Computed values

Compound & Symmetry & Case & Theory & Result \\
\hline
anti-bixbyite Mg3N2 & - & - & DFT-r2SCAN & volume per atom 12.2 Å3/atom \\
rhombohedral Al3Ca & R-3m, No. 166 & - & DFT-r2SCAN & spectral bandwidth of optical hyperbolicity 0.00 eV; chroma 1; lightness in CIE L*a*b* colour space 85; red–green coordinate a* 1; b* 1; minimum plasma energy over polarizations 4.25 eV \\
hexagonal ordered Hf0.5Zr0.5 & P-6m2, No. 187 & - & G0W0 from r2SCAN & τ_e at 2 eV (G₀W₀) 3.5 fs; G0W0 electron inelastic mean free path at 2 eV 1.3 nm; G0W0 electron inelastic mean free path at 5 eV 0.5 nm; G0W0 quasiparticle lifetime of holes 2 eV below the Fermi level 3.5 fs; inelastic mean free path (IMFP) of 2 eV holes from G₀W₀ 1.3 nm \\
(110)-oriented orthorhombic Re4W3Al4NaO27 surface & Pmc21, No. 26 & - & DFT-r2SCAN & surface energy γ 1.12 J m-2 \\
trigonal W2Hf2Ba5O15 & P-3m1, No. 164 & temperature: 300 & Boltzmann equation in r2SCAN & directionally averaged lattice thermal conductivity κ_L at 300 K from the r2SCAN phonon BTE 3.46 W m-1 K-1; smallest principal value of the lattice thermal conductivity tensor at 300 K calculated with the r²SCAN functional 2.24 W m-1 K-1; κ_L,max/κ_L,min (r2SCAN, 300 K) 1.8; mode-averaged phonon linewidth normalized by frequency at 300 K with the r2SCAN meta-GGA 1.9 %; wave-like tunneling fraction of the lattice thermal conductivity at 300 K from the Boltzmann transport equation with r2SCAN 13.80 % \\
trigonal Li3BO & P-3m1, No. 164 & - & DFT-r2SCAN & volume per atom 9.1 Å3/atom \\
orthorhombic Os2IrTe6 & Pnma, No. 62 & element: Te & a learned potential, harmonic, on a structure that the potential relaxed and DFT didn't & lowest zone-center optical phonon frequency (MLIP, imaginary shown as negative) 20 cm^-1; MLIP highest zone-center phonon frequency without the non-analytical correction 226 cm^-1; MLIP-predicted frequency of the softest cell-doubling mode (negative for an unstable mode) 12 cm^-1; most negative phonon frequency (MLIP, 0 if no imaginary modes) 0 cm^-1; maximum phonon frequency (machine-learning potential) 230 cm^-1; MLIP-predicted mean phonon wavenumber 153 cm^-1 \\
tetragonal ZnCdHg2Te4 & P-42m, No. 111 & - & r2SCAN+rVV10 & modulus of rigidity (G) 15 GPa; tensile modulus 42 GPa \\